DFT results

NaScP₂S₆ (P3̄1c, trigonal) was studied in r2SCAN, where its DOS effective mass of electrons mde equals 8.62 m_e, its hole density-of-states effective mass equals 7.48 m_e, its minimum energy separation to the next conduction band for states near the CBM equals 0.00 eV, its smallest principal value of the conduction-band effective mass tensor equals 2.31 m_e, its effective electron mass mn* in the direction of largest mass equals 12.1 m_e and its energy of the lowest opposite-spin conduction state above the conduction band minimum equals 0.00 eV. strontium gallium nitride (Sr₃GaN₃) (P6₃/m, hexagonal) was studied in an optimally tuned hybrid (PBE-based, with a spin-orbit correction), where its computed lowest direct band gap minus fundamental band gap from the optimally tuned hybrid equals 0.10 eV. Within HSE06, lithium protactinium oxide (LiPa₃O₈) (I4/mmm, tetragonal) is found to have a computed minimum direct band gap of 4.32 eV, a D_calc of 9.24 g/cm3 and a decomposition energy (negative if stable) of -31 meV atom⁻¹. Within HSE06, zinc orthostannate (R3̄, rhombohedral) is found to have a computed minimum direct band gap of 2.93 eV and a computed Eg (with SOC) of 2.93 eV. Within r2SCAN+U, Sr16MgCo7Nb8O48 (R-3) is found to have a computed electronic band gap of 1.6 eV. Ba4Al2Te2S5 (P4/mbm) was studied in HSE06, where its computed electronic band gap equals 3.6 eV. BaAs₂S₄ (P2₁/c, monoclinic) was studied in r2SCAN+rVV10, where its shear modulus μ equals 18 GPa and its Young modulus equals 45 GPa. Within r2SCAN+rVV10, Ni2Te4Br (Cmcm) is found to have an atomic volume of 25 Å3/atom. Within r2SCAN, titanium tantalum carbide (Ti₃Ta₂C₄) (C2/m, monoclinic) is found to have a shear modulus μ of 155 GPa and a Young modulus of 381 GPa. The (111) facet of CsCl-type TmIr was studied in RPBE, where its energy of adsorption of CO (GGA-RPBE) equals -2.45 eV. The (001) facet of Fe₈Al intermetallic (I4/mmm, tetragonal) was studied in r2SCAN, where its electron work function equals 3.8 eV. lithium tantalum oxide (Li₂Ta₄O₁₁) (R3̄c, rhombohedral) was studied in the study of doping limits (r2SCAN, against HSE06's band edges), where its EC − EF at the n-type doping limit equals 0.75 eV. Within r2SCANh, Ti₁₆Sn₈O₄₇Se (Cm, monoclinic) is found to have a computed Eg (with SOC) of 1.77 eV, a D_calc of 5.40 g/cm3 and a decomposition energy (negative if stable) of 98 meV atom⁻¹. GaAlO3 (R32) was studied in r2SCAN, where its net spin moment equals 0.0 μB/atom. Within r2SCAN, KNaGdNbO₅ (P4/nmm, tetragonal) is found to have a bulk elastic modulus of 86 GPa. Within HSE06, Gd11Al20SbO48 (F222) is found to have a computed minimum direct band gap of 4.55 eV and a computed Eg (with SOC) of 4.45 eV.